We ran DFT (r2SCAN) on MgPd₂Au (Fm3̄m) and found that its theoretical band gap is 0.00 eV.